Simulation summary

[r2SCAN meta-GGA] tetragonal Co4Ag2AlSn (P4/mmm), (2,2) superlattice (remark: doubtful: it relaxed to a cell whose proportions differ from the given one's by over 8%): magnetic moment = 0.7 μB per atom
[DFT (PBEsol)] Ni3Pd3Cd2 (P-3m1), 2 + 2 superlattice: magnetic moment = 0.2 μB per atom